Formula	Space group	System	Theory	Remark	Result
HfV2WO10	P4	Si substituting for V, 1 in 4	PBEsol	-	net spin moment of the cell 1 μB; largest spin moment on one atom 0.303 μB
A15 V3Au	Pm-3n, #223	Fe on the vanadium site, site fraction 1/24	PBEsol	doubtful	net spin moment of the cell 1.321 μB
InGa7Te2Se6	P1	neutral Ga vacancy (site 1 of 7), 32-atom cell	PBEsol+D3(BJ)	doubtful	net spin moment of the cell 0.002 μB; largest spin moment on one atom 0.000 μB
delafossite copper gallium oxide	R-3m, #166	Cr on the Cu site, 14.3% Cr substitution	PBEsol	-	net spin moment of the cell 4.969 μB; largest spin moment on one atom 3.248 μB
BaSi2	P4332	Cr substituting for Si, 1 in 16	r2SCAN	doubtful: the moment doesn't fit the electron count, so bands are partly filled on this k-mesh	net spin moment of the cell 4.371 μB; largest spin moment on one atom 3.753 μB
ordered In0.5Al0.5B2N3	P3m1, #156	Pb on the Al site, site fraction 1/4	HSE06	doubtful	net spin moment of the cell 0.500 μB; largest spin moment on one atom 0.176 μB
rutile lead dioxide	-	Lu on the Pb site, 12.5% Lu substitution	PBEsol	doubtful	net spin moment of the cell 0.373 μB; largest spin moment on one atom 0.094 μB
keatite (silica)	-	Zn on the Si site (site 1 of 2), site fraction 1/12	PBEsol	-	net spin moment of the cell 2 μB; largest spin moment on one atom 0.319 μB